1. NiPd2Co in Pmm2: r²SCAN electronic density of states near the Fermi level (within about 0.4 eV) 0.879 states/eV per atom, spin polarization near the Fermi level -70.78 %, largest local magnetic moment (spin contribution) 2.192 μ_B
2. NiCo2Si6 in P-3m1, In-for-Si substitution (In_Si) (next to 1 Co and 3 Ni), 16.7% In: r²SCAN electronic density of states near the Fermi level (within about 0.4 eV) 0.307 states/eV per atom
3. Al12Nb in Im-3, Zn-for-Al substitution (Zn_Al), 1 in 24: RPBE electronic density of states near the Fermi level (within about 0.4 eV) 0.486 states/eV per atom
4. TiPt3SSe7 in Pm, neutral Pt vacancy (next to 2 S and 4 Se), 24-atom cell: GGA-PBE electronic density of states near the Fermi level (within about 0.4 eV) 0.357 states/eV per atom
5. ordered Ta0.75Nb0.25C in Cmmm, neutral Nb vacancy (V_Nb), 32-atom cell: GGA-PBE electronic density of states near the Fermi level (within about 0.4 eV) 0.308 states/eV per atom
6. half-Heusler MnIrSb in F-43m, neutral Sb interstitial (Sb_i), 24-atom cell: BLYP electronic density of states near the Fermi level (within about 0.4 eV) 0.479 states/eV per atom, spin polarization near the Fermi level 25.49 %, total spin magnetic moment of the cell 27.8 μ_B, largest local magnetic moment (spin contribution) 3.713 μ_B
7. NbWS2Se2 in P3m1, neutral S vacancy (next to 3 W), 24-atom cell: optB88-vdW electronic density of states near the Fermi level (within about 0.4 eV) 0.443 states/eV per atom
8. MoTaCN in P-6m2, neutral C vacancy (V_C), 32-atom cell: r²SCAN electronic density of states near the Fermi level (within about 0.4 eV) 0.396 states/eV per atom
9. IrO2 in Pa-3, Nb-for-Ir substitution (Nb_Ir), 1 in 8: GGA-PBEsol electronic density of states near the Fermi level (within about 0.4 eV) 0.484 states/eV per atom
10. SnCd2S2Se in I4mm, Ga-for-Sn substitution (Ga_Sn), 1 in 5: GGA-PBEsol electronic density of states near the Fermi level (within about 0.4 eV) 0.120 states/eV per atom
11. IrTi3Si4 in Pm, Ga-for-Si substitution (Ga_Si) (site 1 of 4), 25% Ga: GGA-PBE (remark: doubtful: the average over energy may be far from the value at the Fermi level itself, and can even change the other way) electronic density of states near the Fermi level (within about 0.4 eV) 0.536 states/eV per atom
12. TaW2TiSi4 in Pmm2, Zn-for-Si substitution (Zn_Si) (next to 6 Si, 2 Ta, 1 Ti and 3 W), 12.5% Zn: DFT-LDA electronic density of states near the Fermi level (within about 0.4 eV) 0.523 states/eV per atom
13. PtCu3Al6 in P3m1, neutral Cu vacancy (site 2 of 3), 30-atom cell: GGA-PBEsol electronic density of states near the Fermi level (within about 0.4 eV) 0.254 states/eV per atom
14. AlB2-type YSi2, Hf-for-Y substitution (Hf_Y), 1 in 12: GGA-PBEsol electronic density of states near the Fermi level (within about 0.4 eV) 0.514 states/eV per atom
15. Sn3Mg5K2 in I4/mmm, Au-for-Mg substitution (Au_Mg) (14-fold site), 20% Au: PBE+D3(BJ) electronic density of states near the Fermi level (within about 0.4 eV) 0.400 states/eV per atom
16. Al4Sr in I4/mmm, neutral N interstitial (N_i), 25-atom cell: r²SCAN electronic density of states near the Fermi level (within about 0.4 eV) 0.231 states/eV per atom
17. SnMgSb2 in R3m: AM05 electronic density of states near the Fermi level (within about 0.4 eV) 0.211 states/eV per atom
18. ordered Sn1.5Si3.5C in Cm: PBEsol+D3(BJ) electronic density of states near the Fermi level (within about 0.4 eV) 0.250 states/eV per atom
19. Ir3LaB2 in P6/mmm: rSCAN electronic density of states near the Fermi level (within about 0.4 eV) 0.347 states/eV per atom
20. Ti3TaSi4 in Pmmm, neutral Ta vacancy (V_Ta), 32-atom cell: r²SCAN electronic density of states near the Fermi level (within about 0.4 eV) 0.564 states/eV per atom
21. NiSi2 in Fm-3m, neutral antisite Ni on the Si sublattice (Ni_Si), 24-atom cell: rSCAN electronic density of states near the Fermi level (within about 0.4 eV) 0.272 states/eV per atom
22. Mn2S3O in Pmn2_1: GGA-PBEsol (remark: not the ground state) electronic density of states near the Fermi level (within about 0.4 eV) 0.445 states/eV per atom, spin polarization near the Fermi level -1.31 %, largest local magnetic moment (spin contribution) 2.703 μ_B
23. AlInBAs3 in P3m1, neutral O interstitial (O_i), 24-atom cell: PBE+D3 electronic density of states near the Fermi level (within about 0.4 eV) 0.066 states/eV per atom
24. ordered InAs0.25Sb0.75 in R3m, neutral In vacancy (V_In) (site 4 of 4), 32-atom cell: GGA-PBEsol electronic density of states near the Fermi level (within about 0.4 eV) 0.275 states/eV per atom